First-principles data

- Rh3PdGa2 in P-3m1: vdW-DF2 density of states within about 0.2 eV of the Fermi level 0.677 states/eV per atom
- MgScPt in No. 107, using the MgScNi cell parameters: r²SCAN+rVV10 density of states within about 0.2 eV of the Fermi level 0.544 states/eV per atom, mean Fermi velocity 5.329 10⁵ m/s, Drude plasma energy (mean over directions) 5.408 eV, Drude plasma energy (in the basal plane) 5.226 eV, Drude plasma energy (along c) 5.754 eV, resistivity times mean free path, ρλ (mean over directions) 10.88 10⁻¹⁶ Ω m²
- MnPt<sub>5</sub>Fe<sub>2</sub> in No. 139: HSEsol (remark: not the ground state) density of states within about 0.2 eV of the Fermi level 0.364 states/eV per atom, spin polarisation near the Fermi level 1.02 %, largest spin moment on one atom 4.346 μB
- Ta<sub>2</sub>ZrSi<sub>2</sub>C<sub>5</sub> in No. 156: r²SCAN density of states within about 0.2 eV of the Fermi level 0.299 states/eV per atom
- YZn3 in Pm-3m: PBEsol density of states within about 0.2 eV of the Fermi level 0.794 states/eV per atom, mean Fermi velocity 4.915 10⁵ m/s, Drude plasma energy (mean over directions) 6.184 eV, resistivity times mean free path, ρλ (mean over directions) 7.983 10⁻¹⁶ Ω m²
- LaAu2Zn3 in P6/mmm: rev-vdW-DF2 density of states within about 0.2 eV of the Fermi level 0.540 states/eV per atom
- NbPdGe in P63/mmc: LDA+SOC density of states within about 0.2 eV of the Fermi level 0.636 states/eV per atom
- RuRh2 in I4/mmm: HSE06 density of states within about 0.2 eV of the Fermi level 0.721 states/eV per atom, mean Fermi velocity 7.111 10⁵ m/s
- Ni<sub>3</sub>In<sub>2</sub>Au in No. 191: HSE06 density of states within about 0.2 eV of the Fermi level 0.490 states/eV per atom
- Mg2Ni3As in R-3m: PBEsol+SOC density of states within about 0.2 eV of the Fermi level 0.538 states/eV per atom
- ScAuCo4 in F-43m: LDA density of states within about 0.2 eV of the Fermi level 1.397 states/eV per atom, spin polarisation near the Fermi level -79.21 %, largest spin moment on one atom 1.454 μB
- Li6Ag2B in Fm-3m, on the lattice of Pd6Ag2B: optB86b-vdW density of states within about 0.2 eV of the Fermi level 0.404 states/eV per atom
- Zr<sub>2</sub>CuZn<sub>6</sub> in No. 191, using the Zr<sub>2</sub>AgZn<sub>6</sub> cell parameters: AM05 density of states within about 0.2 eV of the Fermi level 0.604 states/eV per atom
- B2 TiRu: vdW-DF2 density of states within about 0.2 eV of the Fermi level 0.300 states/eV per atom, mean Fermi velocity 6.449 10⁵ m/s
- Ba<sub>2</sub>IrCu in No. 160, +0.75% (0001) biaxial strain: PBEsol density of states within about 0.2 eV of the Fermi level 0.453 states/eV per atom, energy relative to the unstrained cell 1.153 meV/atom, mean in-plane stress, positive in tension 0.740 GPa
- CaIrCuSi2 in I-4m2: SCAN density of states within about 0.2 eV of the Fermi level 0.386 states/eV per atom